Computed values

Ca17CuMo5ReO36 (P1)
functional: r²SCAN
calculated E_gap: 1.23 eV

ZrCuKTeSe₂ (P2₁/m, #11)
functional: HSE
calculated E_gap: 0.33 eV

Al₂MgGeN₄ (Cmmm, #65)
functional: HSEsol
calculated E_gap: 4.41 eV

Ga₁₃Cs₃As₁₀ (R3̄, #148)
functional: r²SCAN
calculated E_gap: 0.47 eV

Na₂CS₃ (C2/c, #15)
functional: DD-RSH-CAM
calculated E_gap: 3.38 eV

(NH4)4KMgZn6In2F21 (C2)
functional: HSE
calculated E_gap: 4.70 eV

AuPdTi₆ (Pm3̄, #200)
functional: GGA-PBEsol
calculated E_gap: 0.00 eV

InOsDy₄ (F4̄3m, #216)
functional: r²SCAN
remark: 4f levels left out
calculated E_gap: 0.00 eV

InCdF₃ (Pnma, #62)
functional: HSE
calculated E_gap: 3.45 eV

Pt₅V₁₁ (P4̄m2, #115), NSP calculation
functional: r²SCAN
calculated E_gap: 0.00 eV

GeS₂ (P3̄c1, #165)
functional: HSE
calculated E_gap: 1.52 eV
expt.: GeS2 (amorphous, glass): optical gap 3.2 eV (approximate)

AgPt2SeS2 (C2/m)
functional: G0W0 with spin-orbit coupling
calculated E_gap: 0.42 eV